First-principles data

r²SCAN predicts that tetragonal sodium orthothiostannate (space group P-42_1c) has a density of 2.64 g/cm³, an energy above competing phases of -32 meV/atom and a cohesive energy of 3.30 eV/atom. In the lab, it shows a density of 2.637 g/cm³ (tetragonal, calculated from the measured cell, X-ray).

optB86b-vdW predicts that orthorhombic PrSeTe2 (space group Cmcm) has a density of 6.73 g/cm³, an energy above competing phases of 7 meV/atom and a states at Fermi level of 0.18 per eV per atom.

PBE gives Ca2La3Al2Si8 (space group Immm) a density of 3.78 g/cm³, an energy above competing phases of 99 meV/atom, a cohesive energy of 4.45 eV/atom and a states at Fermi level of 0.43 per eV per atom.

r²SCAN+rVV10 gives orthorhombic CZSiS (space group Pnma) a density of 4.00 g/cm³ and a cohesive energy of 4.03 eV/atom. Experimentally, Cu2ZnSiS4 (α, orthorhombic) has a density of 3.94 g/cm³ (experimental density).

r²SCAN gives Pt2I3Cl (space group P21) a density of 6.75 g/cm³, an energy above competing phases of 17 meV/atom and a cohesive energy of 3.02 eV/atom.

r²SCAN gives monoclinic P3W2 (space group C2/m) a density of 9.83 g/cm³, an energy above competing phases of 15 meV/atom, a cohesive energy of 5.62 eV/atom and a states at Fermi level of 0.30 per eV per atom.

r²SCAN+rVV10 gives tetragonal BeBr3Cu (space group P4_2/mnm) a density of 4.31 g/cm³, an energy above competing phases of 20 meV/atom and a cohesive energy of 3.30 eV/atom.

r²SCAN gives cubic thallium cadmium trifluoride (space group Pm-3m) a density of 7.24 g/cm³, an energy above competing phases of 8 meV/atom and a cohesive energy of 3.41 eV/atom. When it is measured, the density is 7.309 g/cm³ (perovskite (cubic), 298 K, X-ray).

r²SCAN predicts that monoclinic palladous sulfate (space group C2/c) has a density of 3.95 g/cm³, an energy above competing phases of 9 meV/atom and a cohesive energy of 4.13 eV/atom.

PBE predicts that hexagonal Nb3S7 (space group P-6) has a density of 3.93 g/cm³, an energy above competing phases of 145 meV/atom, a cohesive energy of 5.06 eV/atom and a states at Fermi level of 0.59 per eV per atom.

r²SCAN predicts that cubic MgPtSn (space group F-43m) has a density of 8.99 g/cm³, an energy above competing phases of -36 meV/atom, a cohesive energy of 4.28 eV/atom and a states at Fermi level of 0.41 per eV per atom.

r²SCAN predicts that orthorhombic Ba2Ca2FSbSn (space group Cmcm) has a density of 4.59 g/cm³ and a cohesive energy of 3.86 eV/atom.